Computed values

With optPBE-vdW, we obtain for Cs2Na2Mg4Sb3As in I4mm a mixing energy relative to CsNaMg2Sb2 and CsNaMg2As2 in the P4mm structure of 14.21 meV atom⁻¹.